[PBE] Sc2GaAlO6 (Cm): average electron effective mass = 0.53 m₀
[GFN1-xTB (tight binding)] W2Mo2S7Se (Cm), +2.4% biaxial strain in the (100) plane, other dimensions held: average electron effective mass = 0.78 m₀